{"formula": "YGeTaO6", "sg": "No. 149", "case": "under biaxial strain of -3% in the (0001) plane, other dimensions fixed", "xc": "HSE06+BSE", "binding energy E_bind of the lowest momentum-direct exciton [eV]": 0.714, "optical gap (lowest bright exciton) [eV]": 4.952, "photon energy at which the absorption coefficient reaches 10 μm⁻¹ [eV]": 4.890, "spectral reflectance at 589 nm [%]": 13.13, "refractive index at a wavelength of 589 nm": 2.137}
{"formula": "GeClF3", "sg": "No. 36", "case": "at 3 GPa", "xc": "HSE06+BSE", "binding energy E_bind of the lowest momentum-direct exciton [eV]": 2.268, "optical gap (lowest bright exciton) [eV]": 5.315, "index of refraction n at a wavelength of 589 nm accounting for electron-hole attraction": 1.609}
{"formula": "C2H6N10O2", "sg": "No. 2", "case": "at 4.5 GPa", "xc": "G0W0+BSE", "binding energy E_bind of the lowest momentum-direct exciton [eV]": 1.279, "optical gap (lowest bright exciton) [eV]": 4.969, "index of refraction n at a wavelength of 589 nm accounting for electron-hole attraction": 1.854}
{"formula": "CH3N3O2Se", "sg": "No. 2", "case": "at 8 GPa", "xc": "HSE06+BSE", "binding energy E_bind of the lowest momentum-direct exciton [eV]": 2.451, "optical gap (lowest bright exciton) [eV]": 3.652}
{"formula": "CH4N2S", "sg": "No. 113", "xc": "HSE06+BSE", "binding energy E_bind of the lowest momentum-direct exciton [eV]": 2.471, "optical gap (lowest bright exciton) [eV]": 4.088, "index of refraction n at a wavelength of 589 nm accounting for electron-hole attraction": 1.841}
{"formula": "C11H20N2O3", "sg": "No. 1", "case": "at 4 GPa", "xc": "HSE06+BSE", "binding energy E_bind of the lowest momentum-direct exciton [eV]": 2.965, "optical gap (lowest bright exciton) [eV]": 5.156, "index of refraction n at a wavelength of 589 nm accounting for electron-hole attraction": 1.770}
{"formula": "K2SnF6", "sg": "No. 162", "xc": "HSE06+BSE", "binding energy E_bind of the lowest momentum-direct exciton [eV]": 3.151, "optical gap (lowest bright exciton) [eV]": 5.340, "index of refraction n at a wavelength of 589 nm accounting for electron-hole attraction": 1.458}
{"formula": "ordered In0.5Ga0.5Cl3", "sg": "No. 5", "xc": "HSE06+BSE", "binding energy E_bind of the lowest momentum-direct exciton [eV]": 1.280, "optical gap (lowest bright exciton) [eV]": 4.451, "index of refraction n at a wavelength of 589 nm accounting for electron-hole attraction": 1.976}
{"formula": "Rb2MgBr2Cl2", "sg": "I4/mmm", "case": "on the lattice of Cs2MgBr2Cl2", "xc": "HSE06+BSE", "binding energy E_bind of the lowest momentum-direct exciton [eV]": 0.837, "optical gap (lowest bright exciton) [eV]": 4.520, "index of refraction n at a wavelength of 589 nm accounting for electron-hole attraction": 1.793}
{"formula": "C4H20B4Cl2N2O6", "sg": "No. 2", "case": "+2.4% uniaxial deformation along [010]", "xc": "G0W0+BSE", "binding energy E_bind of the lowest momentum-direct exciton [eV]": 2.452, "optical gap (lowest bright exciton) [eV]": 5.355, "index of refraction n at a wavelength of 589 nm accounting for electron-hole attraction": 1.573}
{"formula": "CH4N2Se", "sg": "No. 129", "xc": "G0W0+BSE", "binding energy E_bind of the lowest momentum-direct exciton [eV]": 1.831, "index of refraction n at a wavelength of 589 nm accounting for electron-hole attraction": 1.774}
{"formula": "AgVO3", "sg": "C2/m", "xc": "HSE06+BSE", "binding energy E_bind of the lowest momentum-direct exciton [eV]": 0.860, "optical gap (lowest bright exciton) [eV]": 2.510}